First-principles data

## Na2AuAs (Cmcm)
r2SCAN with independent particles and HSE06's gap results
theoretical maximum solar cell efficiency for a film 100 nm thick: 20.1 %

## I-copper(I) tetrathiomolybdate (I-42m, #121)
an independent-particle absorption spectrum (r2SCAN+rVV10, shifted to HSE06's gap) results
theoretical maximum solar cell efficiency for a film 100 nm thick: 10.9 %
birefringence at 589 nm: 0.462
n(589 nm): 3.27
computed absorption onset offset E_onset − E_g: 0.38 eV

## Ge2SbTe3Cl (R3m)
an independent-particle absorption spectrum (r2SCAN+rVV10, shifted to HSE06's gap) results
theoretical maximum solar cell efficiency for a film 100 nm thick: 28.1 %
birefringence at 589 nm: 1.901
n(589 nm): 5.35
computed absorption onset offset E_onset − E_g: 0.05 eV

## RbSnI3 (R3c)
an independent-particle absorption spectrum (r2SCAN+rVV10, shifted to HSE06's gap) results
theoretical maximum solar cell efficiency for a film 100 nm thick: 22.8 %
birefringence at 589 nm: 0.052
n(589 nm): 3.03
computed absorption onset offset E_onset − E_g: 0.05 eV

## monoclinic AsTeI (C2/m, #12)
an independent-particle absorption spectrum (r2SCAN+rVV10, shifted to HSE06's gap) results
theoretical maximum solar cell efficiency for a film 100 nm thick: 13.4 %
birefringence at 589 nm: 2.434
n(589 nm): 4.86
computed absorption onset offset E_onset − E_g: 0.65 eV

## LiRaP (P4/nmm)
an independent-particle absorption spectrum (r2SCAN+rVV10, shifted to HSE06's gap) results
theoretical maximum solar cell efficiency for a film 100 nm thick: 15.1 %
birefringence at 589 nm: 0.050
n(589 nm): 3.21
computed absorption onset offset E_onset − E_g: 0.01 eV

## Ba3NbSb3O (Pnma)
an independent-particle absorption spectrum (r2SCAN+rVV10, shifted to HSE06's gap) results
theoretical maximum solar cell efficiency for a film 100 nm thick: 24.5 %
birefringence at 589 nm: 0.188
n(589 nm): 2.87
computed absorption onset offset E_onset − E_g: 0.16 eV

## cubic caesium tin bromide
an independent-particle absorption spectrum (r2SCAN+rVV10, shifted to HSE06's gap) results
theoretical maximum solar cell efficiency for a film 100 nm thick: 15.1 %
birefringence at 589 nm: 0.000
n(589 nm): 2.70
computed absorption onset offset E_onset − E_g: 0.04 eV

## rhombohedral Sn₂TeI₂ (R-3m, #166)
an independent-particle absorption spectrum (r2SCAN+rVV10, shifted to HSE06's gap) results
theoretical maximum solar cell efficiency for a film 100 nm thick: 18.3 %
birefringence at 589 nm: 0.232
n(589 nm): 4.73
computed absorption onset offset E_onset − E_g: 0.39 eV

## alpha-germanium(II) selenide
r2SCAN with independent particles and HSE06's gap results
theoretical maximum solar cell efficiency for a film 100 nm thick: 14.7 %